Simulation summary

A Ga atom (bonded to 4 O; 3.79 Å from the defect) at an O vacancy (charge +2; the missing O was bonded to 3 Ga; nearest metals Ga at 1.8 Å, Ga at 2.0 Å, Ga at 2.3 Å, Ga at 2.5 Å and Ga at 3.2 Å) in amorphous InGaO_x (In/Ga = 1/5) was studied in LAK on r2SCAN geometries (remark: such values missed their lab check; a learned potential made the glass; includes a lasting rearrangement of the glass), where its C_Q(⁷¹Ga) equals 14.8 MHz.

Within LAK on r2SCAN geometries, a Ga atom (bonded to 4 O; 3.15 Å from the defect) at interstitial H (charge -1; as H on metal; nearest metals Ga at 1.8 Å, In at 2.0 Å, In at 2.7 Å, Ga at 3.2 Å and In at 3.4 Å) in amorphous InGaO_x (In/Ga = 1/2) (remark: such values missed their lab check; a learned potential made the glass; usually not the lowest form at this charge) is found to have a C_Q(⁷¹Ga) of 24.9 MHz.

A Ga atom (bonded to 4 O; 3.09 Å from the defect) at an O vacancy holding one H (charge +1; as H on metal; the missing O was bonded to 1 In, 1 Ga and 1 Zn; nearest metals Zn at 2.0 Å, Ga at 2.0 Å, In at 2.9 Å, Ga at 3.1 Å and Ga at 3.2 Å) in In-Ga-Zn oxide (amorphous, 1:2:1 metal atomic ratio) was studied in LAK on r2SCAN geometries (remark: such values missed their lab check; a learned potential made the glass), where its C_Q(⁷¹Ga) equals 19.7 MHz.

Within LAK on r2SCAN geometries, a Ga atom (bonded to 4 O; 3.17 Å from the defect) at interstitial H (charge +1; as a hydroxyl; nearest metals Ga at 2.3 Å, Ga at 2.6 Å, In at 2.7 Å, Zn at 3.0 Å and Ga at 3.2 Å) in In-Ga-Zn oxide (amorphous, 1:4:1 metal atomic ratio) (remark: such values missed their lab check; a learned potential made the glass) is found to have a C_Q(⁷¹Ga) of -17.3 MHz.